PBE run on MgCdZn2O4 (space group #6), Ag_{Cd} center, 1 in 4 finished: total spin magnetic moment of the cell = 0.999 Bohr magnetons, max. atomic spin moment m_s = 0.285 Bohr magnetons
optB88-vdW run on ZrTa2C3 (space group #164) finished: electronic density of states near the Fermi level (within about 0.4 eV) = 0.291 states/eV per atom
PBE run on Zn2SnGeO6 (space group #146) finished: volume = 11 Å3/atom
r2SCAN run on ZnTe, (110)-oriented surface, 17.3 Å film finished: specific surface energy = 0.3 J/m2; vs expt.: surface energy 0.56 J/m² ((110) face, fracture energy, fracture experiments)
r2SCAN run on Ga2AlP3, slab model of the (010) surface, about 12 Å thick ({110} on the underlying cubic axes) finished: EA = 4.3 eV
PBE run on V2NbN3 (space group #187), neutral N_{i} center, 24-atom cell finished: electronic density of states near the Fermi level (within about 0.4 eV) = 0.305 states/eV per atom
PBE run on CoIr2Si6 (space group #164) finished: electronic density of states near the Fermi level (within about 0.4 eV) = 0.355 states/eV per atom
PBEsol run on IrO2 (space group P42/mnm), (100) surface, 4.5 Å film finished: work function = 6.0 eV
PBEsol0 run on YSc2In2N5 (space group #44) finished: calculated min. direct gap = 2.695 eV
PBE+D3(BJ) run on HfReS2Se2 (space group #187), Br_{S} center, 1 in 8 finished: substitution energy E_sub = 1.2 eV
LDA run on ZrRuP (space group Pnma), (010) surface, 7.7 Å film (remark: doubtful: it includes the strain energy of another functional's geometry) finished: specific surface energy = 2.7 J/m2
PBEsol run on Mn2Co (space group #69), (001)-oriented surface, 6.0 Å film finished: electronic density of states near the Fermi level (within about 0.2 eV) = 2.128 states/eV per atom, spin polarisation near the Fermi level = 19.49 %, max. atomic spin moment m_s = 1.726 Bohr magnetons